First-principles data

In4PAs2Sb (P-4m2) | optB88-vdW | cell volume per atom 30.3 Å³ per atom
Pd2B (Pnnm) | DFT (PBEsol) | calculated band gap 0.00 eV
tungsten molybdenum carbide (W3MoC4) (Pmm2) | LAK (remark: doubtful: it includes the strain energy of another functional's geometry) | E_f -0.15 eV/atom
sodium hafnium zirconium nitride (NaHfZrN3) (C2/m) | DFT (PBEsol) | Voigt–Reuss–Hill shear modulus 89.26 GPa | polycrystalline Young's modulus (Hill) 221.0 GPa | maximum zone-centre vibrational frequency of the computational cell 664.3 1/cm | enthalpy of mixing ΔH_mix from the P-3m1 end members NaHf2N3 and NaZr2N3 0.912 meV/atom | Poisson's ratio (Hill) 0.238 | aggregate compressional wave velocity VP 5.937 km s⁻¹